compound	symmetry	method	density of states within about 0.4 eV of the Fermi energy [states/eV per atom]
NbRh3	Pm-3m	r2SCAN	0.585